[r2SCAN] Zr4CoCu (No. 124): net spin moment = 0.00 μB/atom
[r2SCAN] HfZnIn2 (No. 123): density of states at the Fermi level = 0.27 per eV per atom
[r²SCAN+rVV10] Tl5I4Cl (No. 79): m*_DOS (electrons) = 0.94 m_e, 300 K effective density of conduction-band states N_C = 2.3e+19 cm⁻³, spacing of the two lowest CBs = 0.52 eV, hole effective mass m_h* = 0.49 m_e, valence band DOS mass = 1.2 m_e, effective density of states in the valence band at room temperature = 3.2e+19 cm⁻³
[r2SCAN] Zr5Rh2In4 (Pbam): elastic constant C44 = 72.5 GPa, elastic constant C55 = 62.0 GPa, elastic constant C66 = 59.2 GPa
[r²SCAN shifted to the HSE06 gap] Li6CuCl8 (No. 139): long-wavelength refractive index = 1.74, high-frequency dielectric constant = 3.01, 589 nm refractive index = 1.78, Δn(λ → ∞) = 0.045, double refraction for 589 nm light = 0.057, E_onset (direct absorption, α = 1/μm) = 2.90 eV
[HSE06] C8H5CuN2O2 (P21/c): computed band gap = 1.88 eV
[r2SCAN] V6IrSi (Pm-3): computed band-gap energy (incl. SOC) = 0.00 eV
[r²SCAN + spin-orbit coupling] NbV4Sn (No. 216): orbital moment μ_L of V for spins parallel to the a axis = -0.004 μ_B